First-principles data

Compound, Space group, System, Method, Unit-cell edge length a [Å], Cell parameter along the c axis [Å], "⟨dNN⟩ (dopant site, 8-fold coordination) [Å]", Volume change per atom [%]
Co3Ge2, P-6m2, "Sn substituting for Ge (8-fold site), 1 in 12", PBE, 3.943, 4.912, 2.626, 1.564